Task: estimate the r²SCAN result for vacancy-assisted bismuth migration in tetragonal Ti₂CN (No. 141) (ordered compound, not a random alloy, X_Ti–V_Ti pair (X = migrating atom)) (remark: not checked against measurements; activation energies built on it missed their lab check).
Answer: Em (3D) 4.26 eV

Task: estimate the HSE06 result for diffusion of interstitial vanadium in α-Al₂O₃ (No. 167) (path: the lowest for long-range travel along one line, charge +2) (remark: not checked against measurements).
Answer: migration barrier 3.40 eV and activation volume for migration (positive when the barrier increases with pressure) 7.4 Å³

Task: estimate the optB86b-vdW on r2SCAN geometries result for vacancy-assisted palladium migration in tetragonal titanium tantalum nitride (TiTaN₂) (No. 141) (ordered compound, not a random alloy, X_N–V_N pair (X = migrating atom)) (remark: not checked against measurements; activation energies built on it missed their lab check).
Answer: migration energy along [010] 2.93 eV, upper bound on the migration barrier for three-dimensional diffusion 2.99 eV and highest saddle-point energy for solute jumps, relative to the most stable solute–vacancy pair 1.85 eV

Q: What does r²SCAN give for diffusion of the interstitial Cu along the Σ13 (320)[001] symmetric tilt grain boundary in rock-salt TiN (remark: not checked against measurements; a path might leave an antisite behind; may depend on the cell's width)?
A: The migration barrier along [2-30] is 6.81 eV, the lowest activation energy for migration along the boundary minus that in the bulk is 1.14 eV and the migration barrier in the easiest direction minus the bulk's, plus the segregation energy is -5.60 eV.

Task: estimate the PBEsol result for diffusion of the interstitial H in bulk CoSi2 (remark: the same calculation in r2SCAN missed its lab check).
Answer: migration energy 0.30 eV

Task: estimate the PBEsol on r2SCAN geometries result for vacancy-assisted beryllium migration in tetragonal molybdenum silicide (MoSi₂) (No. 139) (on the Si sublattice, in a pair with one Si vacancy) (remark: not checked against measurements; activation energies built on it missed their lab check).
Answer: activation energy for migration within the (001) plane 0.55 eV, upper bound on the migration barrier for three-dimensional diffusion 1.54 eV and highest saddle-point energy for solute jumps, relative to the most stable solute–vacancy pair 0.55 eV

Task: estimate the optB86b-vdW on r2SCAN geometries result for vacancy-assisted palladium migration in tetragonal titanium aluminum nitride (TiAlN₂) (No. 141) (ordered compound, not a random alloy, X_N–V_N pair (X = migrating atom)) (remark: not checked against measurements; activation energies built on it missed their lab check).
Answer: activation energy for migration within the (001) plane 3.52 eV, upper bound on the migration barrier for three-dimensional diffusion 3.80 eV and highest saddle-point energy for solute jumps, relative to the most stable solute–vacancy pair 1.42 eV

Task: estimate the PBEsol result for the Si adatom on Ni/Si-terminated δ-Ni2Si(101) (most stable termination, unreconstructed) (remark: the same calculation in r2SCAN missed its lab check on pure metals' adatoms; a lower path may exist).
Answer: migration barrier across [010] 1.43 eV and effective diffusion barrier across [010], formation energy plus migration barrier, stoichiometric crystal at 300 °C 1.61 eV